Simulation summary

Calculations on Na2BaSi4 in Ima2, #46 with HSE06 hybrid DFT yield a computed minimum direct band gap of 1.66 eV and a computed SOC-corrected band gap of 1.52 eV.
With DD-r2SCANH with spin-orbit coupling, we obtain for AgCuIn2Sn2S8 in Imm2 a smallest vertical gap relative to the band gap Eg, both from DD-r2SCANH of 0.11 eV.
With r2SCAN0, we obtain for Ca23Zr4VO32 in Cmmm, #65 (remark: the magnetic order is undecided) a magnetization M of 0.1 μ_B/atom.
With r2SCAN+rVV10, we obtain for Hg8Tl in I4/mmm, #139 an E_f of 0.0 eV atom⁻¹.